1. amorphous InGaZnO4, O atom (bonded to 2 In and 1 Ga; 2.85 Å from the defect) at an O vacancy holding one H (charge +1; as H on metal; the missing O was bonded to 1 In and 3 Ga; nearest metals Ga at 2.0 Å, Ga at 2.3 Å, Ga at 2.4 Å, In at 2.5 Å and Ga at 3.7 Å): r2SCAN meta-GGA (remark: not checked against measurements; a learned potential made the glass; without the cell's charged background, about 0.2 eV higher per unit of positive charge; with the core hole its sign may differ) initial-state O 1s binding-energy shift (relative to its element's mean in the defect-free film) -0.11 eV, initial-state O 1s binding-energy shift (relative to the same atom without the defect) 0.04 eV